First-principles data

r2SCAN with HSE06 band edges run on BaPt2P3 (P21/c), O on P's site, site 4e at 0.07 0.12 0.57, in the growth that favours it most (remark: further charges may be stable) finished: formation energy with Fermi level at valence band top (charge +1) = 2.13 eV
r²SCAN run on Nb5Te4 (I4/m, No. 87), Ta in dilute solid solution (remark: it replaces Nb; with a chemical potential of 0.0 eV for the replaced atom) finished: heat of solution from its element = 0.21 eV
r²SCAN run on La2Cu2P3 (C2/m, No. 12), (10-1) slab, CuP termination above La finished: surface energy = 0.70 J/m²
r2SCAN+rVV10 with HSE06 band edges run on AcCl3 (P63/m, No. 176), point defect V(Cl), defect formation energy minimized over growth conditions finished: formation energy with Fermi level at valence band top (charge +1) = -3.96 eV, formation energy with Fermi level at valence band top (charge 0) = 0.79 eV, formation energy with Fermi level at valence band top (charge -1) = 6.58 eV
r²SCAN run on Zn0.375Mg0.625GeO3 (R-3, No. 148), substitutionally disordered alloy finished: mean nearest neighbour distances (Zn–O) = 2.14 Å, mean nearest neighbour distances (Mg–O) = 2.10 Å
r²SCAN run on Y3SiS2 (Immm, No. 71), (001) slab, YS termination above YSi finished: tensile surface stress averaged over directions = 0.4 N/m
r2SCAN+rVV10 run on tetragonal InTe (I4/mcm, No. 140), (100) slab, Te termination above 2 In finished: outer atoms move out from slab middle (Te) = -0.02 Å
r2SCAN+rVV10 run on α-HIO3, (001) slab, O termination above O, from the bulk band edges finished: electron affinity = 5.48 eV
r2SCAN with HSE06 band edges run on Mg2CdS3 (Fdd2), Mg vacancy, site 8a at 0 0 0 (remark: further charges may be stable) finished: transition level above valence band (+4/+2) = 0.20 eV, transition level below conduction band (+4/+2) = 3.37 eV, transition level above valence band (-1/-2) = 2.02 eV, transition level below conduction band (-1/-2) = 1.55 eV
r2SCAN+rVV10 run on HfGeTe (P4/nmm, No. 129), one germanium and one tellurium atom with their lattice sites swapped, charge: 0 finished: energy to exchange two nearby atoms = 2.84 eV
r²SCAN run on X2-Er2SiO5 (C2/c), (001) surface, ending in Er over O, O, O, Er and 2 O finished: outer atoms move out from slab middle (Er) = -0.42 Å
HSE run on Ba2Si (Pnma, No. 62), point defect Er(Ba), multiplicity 4, Wyckoff letter c, fractional position 0.15, 0.25, 0.58 (remark: further charges may be stable; 4f levels left out) finished: transition level above valence band (+1/0) = 0.30 eV, transition level below conduction band (+1/0) = 0.00 eV